Computed values

According to MS-B86bl, Ga substituting for Zn (site 2 of 2) in TaPt4Zn3 (P4/mmm) (16.7% Ga) has a density of states within about 0.4 eV of the Fermi level of 0.343 states/eV per atom. According to DFT-HSE06, the (100) surface of InGa4P5 (I-4m2) (3.9 Å film) has a mean distance to the nearest neighbour of 2.308 Å, a distance between the film's outermost nuclei of 2.730 Å and a shortest distance between two atoms of 2.279 Å. At the DFT-r2SCAN level, the RaAgSF(100) surface (P4/nmm, #129) (film thickness 8.6 Å) shows a computed band gap of 1.9 eV. At the DFT-HSE06 level, the ReO3(10-10) surface (P6/mmm, #191) (film thickness 12.3 Å) (remark: doubtful: it includes the strain energy of another functional's geometry) shows a surface energy of 1.1 J/m2. According to DFT-r2SCAN, a neutral Al vacancy defect in Ba2Mg3Al (R-3m, #166) (24-atom host supercell) has a density of states within about 0.4 eV of the Fermi level of 0.794 states/eV per atom. At the DFT-PBEsol level, Mo3Ni2N (P4132) shows a formation energy of -0.4 eV/atom. According to DFT-HSE06, a W dopant on a Ti site in D019 Ti3In (P63/mmc, #194) (substitution level 1/18) has a substitution energy of 0.6 eV. At the DFT-r2SCAN level, neutral vanadium on the Zn site in VMn2Zn (P4/mmm, #123) (32-atom host supercell) (remark: doubtful) shows a density of states within about 0.4 eV of the Fermi level of 0.459 states/eV per atom, a spin polarisation near the Fermi level of 0.68 %, a net spin moment of the cell of 30.61 μB and a largest spin moment on one atom of 3.455 μB.